Crystal	Symmetry	Functional	Result
Sn3VTi4	#139	r2SCAN	elastic stiffness constant C13 75.33 GPa; elastic stiffness constant C33 159.6 GPa; elastic stiffness constant C44 70.70 GPa; maximum atom-resolved spin moment 1.490 μ_B; Poisson's ratio ν_H in the Hill approximation 0.316
ordered ZnSn0.5Si0.5O3	#146	HISS	elastic stiffness constant C13 155.3 GPa; elastic stiffness constant C33 361.1 GPa; elastic stiffness constant C44 112.5 GPa; Poisson's ratio ν_H in the Hill approximation 0.293; polycrystalline longitudinal sound velocity 8.016 km/s; polycrystalline transverse sound velocity 4.335 km/s
NiSi (nickel monosilicide)	#123	PBEsol	elastic stiffness constant C13 179.8 GPa; elastic stiffness constant C33 246.4 GPa; elastic stiffness constant C44 11.89 GPa; Poisson's ratio ν_H in the Hill approximation 0.435; polycrystalline longitudinal sound velocity 5.944 km/s; polycrystalline transverse sound velocity 2.018 km/s
CdLiAgSiSe4	#82	PBEsol	elastic stiffness constant C13 37.15 GPa; elastic stiffness constant C33 55.63 GPa; elastic stiffness constant C44 17.51 GPa; Poisson's ratio ν_H in the Hill approximation 0.350; polycrystalline longitudinal sound velocity 3.668 km/s; polycrystalline transverse sound velocity 1.763 km/s
In4CsI5	#166	WC	elastic stiffness constant C13 18.43 GPa; elastic stiffness constant C33 22.49 GPa; elastic stiffness constant C44 16.15 GPa; Poisson's ratio ν_H in the Hill approximation 0.343; polycrystalline longitudinal sound velocity 2.449 km/s; polycrystalline transverse sound velocity 1.197 km/s
Mo2Ag2CoAl3	P4mm	r2SCAN	elastic stiffness constant C13 93.97 GPa; elastic stiffness constant C33 227.4 GPa; elastic stiffness constant C44 74.40 GPa; maximum atom-resolved spin moment 1.935 μ_B; Poisson's ratio ν_H in the Hill approximation 0.329
Rb2HCl	#123	rVV10	elastic stiffness constant C13 4.64 GPa; elastic stiffness constant C33 41.97 GPa; elastic stiffness constant C44 5.19 GPa; Poisson's ratio ν_H in the Hill approximation 0.277; polycrystalline longitudinal sound velocity 3.293 km/s; polycrystalline transverse sound velocity 1.830 km/s
AuCu2Ag	P4/mmm	r2SCAN	elastic stiffness constant C13 133.7 GPa; elastic stiffness constant C33 152.9 GPa; elastic stiffness constant C44 68.61 GPa; Poisson's ratio ν_H in the Hill approximation 0.378; polycrystalline longitudinal sound velocity 3.955 km/s; polycrystalline transverse sound velocity 1.754 km/s